DFT results

formula  system  theory  remark  result
clean Mo(110) surface  band of the antisymmetric W-F stretch of F bonded to Mo and W (2 modes per cell) at the reacting site before the step WF5* → WF4* + F* (earlier: WF6 dissociates at its bond to F), simulation cell of 1.1 nm²  r2SCAN+rVV10  such values missed their lab check in r2SCAN+rVV10  intensity-weighted mean harmonic frequency 508 cm⁻¹
low-cristobalite SiO2(101) (single-silanol coverage: 4.9 nm⁻²)  band of the antisymmetric C-H stretch of CH2 bonded to C and O (one mode per cell) at the reacting site after the step O-H* + SiMe3(OEt) → O-SiMe2(OEt)* + CH4, simulation cell of 1.6 nm²  rev-vdW-DF2  such values missed their lab check in r2SCAN+rVV10; the product may have lower forms  ν̃_harm 2956 cm⁻¹